{"compound": "OH-terminated amorphous HfO2 (6.7 OH nm⁻²)", "system": "reaction O-H* + HfCl4 → O-HfCl3* + HCl at a full inhibitor layer of benzoic acid (bound by PhCOOH + OH* → C7H5O2* + H2O; 5.0 per nm²), less one molecule per cell,, 1.19 nm² cell, gas at 10 Pa", "method": "transition-state theory on HSE06-D3(BJ)//r²SCAN+rVV10", "remark": "not checked against measurements; a higher saddle may lie on the way; a surface atom is drawn up, over an unknown barrier; an unconfirmed saddle; one patch of a glass that a learned potential made; the inhibitors move aside, over an unknown barrier; with estimated vibrations", "log10 of the net turnover frequency in s⁻¹ at 150 °C, neglecting competing reactions": -2.8, "log10 of the net turnover frequency in s⁻¹ at 250 °C, neglecting competing reactions": -2.4, "log10 of the net turnover frequency in s⁻¹ at 350 °C, neglecting competing reactions": -2.0}
{"compound": "bare TiN(100)", "system": "H2 adsorbed on a full inhibitor layer of pivalic acid (bound by tBuCOOH → C5H9O2* + ½ H2; 3.9 per nm²), 1.78 nm² cell", "method": "transition-state theory on r²SCAN+rVV10", "remark": "this method missed its lab check on layers' densities and losses; the reference surface relaxed to a lower form", "Arrhenius activation energy for molecular desorption (250 °C) [eV]": 0.11, "log10 of the frequency factor for molecular desorption in s⁻¹ at 250 °C": 14.1, "log10 k_des (k_des in s⁻¹) for desorption of the intact molecule at 150 °C": 12.8, "log10 k_des (k_des in s⁻¹) for desorption of the intact molecule at 250 °C": 13.0}